Computed values

ωB97M-V/SMD//B3LYP-D4 with no outer waters gives the aqueous conversion of [Fe(C3H4N2)2(OH)(H2O)3]²⁺ (octahedral, sextet, ligand bound by 2 ring N, protonated at ring N ×2) to [Fe(C3H4N2)2(OH)(H2O)2]²⁺ (trigonal bipyramidal, sextet, ligand bound by 2 ring N, protonated at ring N ×2) (balanced by liquid water; ligand, in any protonation state: pyrazole) (remark: not checked against measurements) a standard Gibbs energy difference (products − reactants) at 25 °C of 25.1 kJ/mol.
r2SCAN-D4/SMD//B3LYP-D4 with no outer waters gives the aqueous conversion of [Sn(C2H9N2)(OH)(H2O)3]²⁺ (roughly square pyramidal, singlet, ligand bound by 1 amine N, protonated at amine N) to [Sn(C2H9N2)(OH)(H2O)2]²⁺ (seesaw, singlet, ligand bound by 1 amine N, protonated at amine N) (balanced by liquid water; ligand, in any protonation state: ethylenediamine) (remark: not checked against measurements) a standard Gibbs energy difference (products − reactants) at 25 °C of -6.8 kJ/mol.
PBE0-D3(BJ)/SMD//B3LYP-D4 with no outer waters gives the aqueous conversion of [Ce(H2NSO3)(H2O)8]²⁺ (tricapped trigonal prismatic, doublet, ligand bound by 1 sulfuryl O) to [Ce(H2NSO3)(H2O)7]²⁺ (tricapped trigonal prismatic, doublet, ligand bound by 1 amide N and 1 sulfuryl O) (balanced by liquid water; ligand, in any protonation state: sulfamate) (remark: not checked against measurements) a standard Gibbs energy difference (products − reactants) at 25 °C of 7.1 kJ/mol.
r2SCAN-D4/SMD//B3LYP-D4 with no outer waters gives the aqueous conversion of [Hg(C2H8N2)(OH)(H2O)]⁺ (distorted seesaw, singlet, ligand bound by 2 amine N) to [Hg(C2H8N2)(OH)]⁺ (T-shaped, singlet, ligand bound by 2 amine N) (balanced by liquid water; ligand, in any protonation state: ethylenediamine) (remark: not checked against measurements) a standard Gibbs energy difference (products − reactants) at 25 °C of -4.3 kJ/mol.
LC-ωPBE-D3(BJ)/SMD//B3LYP-D4 with no outer waters gives the aqueous conversion of [Ge(C4H4O6)(H2O)] (distorted trigonal pyramidal, singlet, ligand bound by 1 alcohol O and 1 carboxyl O, protonated at alcohol O and carboxyl O) to [Ge(C4H5O6)(OH)(H2O)] (seesaw, singlet, ligand bound by 1 alcohol OH and 1 carboxyl O, protonated at alcohol O, carboxyl O and coordinated alcohol O) (balanced by liquid water; ligand, in any protonation state: L-tartrate) (remark: not checked against measurements) a standard Gibbs energy difference (products − reactants) at 25 °C of 30.8 kJ/mol.
PBE0-D3(BJ)/SMD//B3LYP-D4 with no outer waters predicts that the aqueous conversion of [Co(NH2OH)3(H2O)3]²⁺ (octahedral, quartet, ligand bound by 1 O on N and 2 amine N, protonated at O on N ×2 and amine N) to [Co(NH2OH)3(H2O)3]²⁺ (octahedral, doublet, ligand bound by 3 amine N, protonated at O on N ×3) (ligand, in any protonation state: hydroxylamine) (remark: not checked against measurements) has a standard Gibbs energy difference (products − reactants) at 25 °C of 49.3 kJ/mol.
LC-ωPBE-D3(BJ)/SMD//B3LYP-D4 with no outer waters predicts that the aqueous conversion of [Fe(C2H7NO)(OH)(H2O)2]⁺ (distorted trigonal bipyramidal, quintet, ligand bound by 1 alcohol OH and 1 amine N, protonated at coordinated alcohol O) to [Fe(C2H7NO)(OH)(H2O)4]⁺ (octahedral, quintet, ligand bound by 1 amine N, protonated at alcohol O) (balanced by liquid water; ligand, in any protonation state: ethanolamine) (remark: not checked against measurements) has a standard Gibbs energy difference (products − reactants) at 25 °C of 15.9 kJ/mol.
PBE0-D3(BJ)/SMD//B3LYP-D4 with no outer waters predicts that the aqueous conversion of [Bi(H2PO4)2(H2O)4]⁺ (distorted pentagonal pyramidal, singlet, ligand bound by 2 phosphoryl O, protonated at phosphoryl O ×4) to [Bi(H2PO4)2(H2O)3]⁺ (square pyramidal, singlet, ligand bound by 2 phosphoryl O, protonated at phosphoryl O ×4) (balanced by liquid water; ligand, in any protonation state: phosphate) (remark: not checked against measurements) has a standard Gibbs energy difference (products − reactants) at 25 °C of 4.6 kJ/mol.
r2SCAN-D4/SMD//B3LYP-D4 with no outer waters gives the aqueous conversion of [Fe(C4H5O6)(H2O)4]⁺ (octahedral, quintet, ligand bound by 1 alcohol OH and 1 carboxyl O, protonated at alcohol O, carboxyl O and coordinated alcohol O) to [Fe(C4H5O6)(H2O)3]⁺ (octahedral, quintet, ligand bound by 1 alcohol OH and 2 carboxyl O, protonated at alcohol O, carboxyl O and coordinated alcohol O) (balanced by liquid water; ligand, in any protonation state: L-tartrate) (remark: not checked against measurements) a standard Gibbs energy difference (products − reactants) at 25 °C of 7.6 kJ/mol.
ωB97M-V/SMD//B3LYP-D4 with 12 explicit outer waters and a learned potential's vibrations predicts that the aqueous conversion of [Cu(CN)2(H2O)2]⁻ (seesaw, singlet, ligand bound by 2 C) to [Cu(CN)2]⁻ (linear, singlet, ligand bound by 2 C) (balanced by liquid water; ligand, in any protonation state: cyanide) (remark: not checked against measurements; unsure by about 10 kJ/mol) has a standard Gibbs energy difference (products − reactants) at 25 °C of 18.0 kJ/mol.
ωB97M-V/SMD//B3LYP-D4 with no outer waters predicts that the aqueous conversion of [Sc(H2PO4)2(H2O)4]⁺ (octahedral, singlet, ligand bound by 2 phosphoryl O, protonated at phosphoryl O ×4) to [Sc(H2PO4)2(H2O)4]⁺ (pentagonal bipyramidal, singlet, ligand bound by 3 phosphoryl O, protonated at phosphoryl O ×4) (ligand, in any protonation state: phosphate) (remark: not checked against measurements) has a standard Gibbs energy difference (products − reactants) at 25 °C of 7.5 kJ/mol.
PBE0-D3(BJ)/SMD//B3LYP-D4 with no outer waters gives the aqueous conversion of [Bi(C4H5O6)(H2O)7]²⁺ (square antiprismatic, singlet, ligand bound by 1 carboxyl O, protonated at alcohol O ×2 and carboxyl O) to [Bi(C4H5O6)(H2O)5]²⁺ (pentagonal bipyramidal, singlet, ligand bound by 1 alcohol OH and 1 carboxyl O, protonated at alcohol O, carboxyl O and coordinated alcohol O) (balanced by liquid water; ligand, in any protonation state: L-tartrate) (remark: not checked against measurements) a standard Gibbs energy difference (products − reactants) at 25 °C of 7.8 kJ/mol.
ωB97M-V/SMD//B3LYP-D4 with no outer waters gives the aqueous conversion of [Ti(H2PO4)(H2O)5]²⁺ (octahedral, doublet, ligand bound by 1 phosphoryl O, protonated at phosphoryl O ×2) to [Ti(H2PO4)(H2O)6]²⁺ (pentagonal bipyramidal, doublet, ligand bound by 1 phosphoryl O, protonated at phosphoryl O ×2) (balanced by liquid water; ligand, in any protonation state: phosphate) (remark: not checked against measurements) a standard Gibbs energy difference (products − reactants) at 25 °C of 18.8 kJ/mol.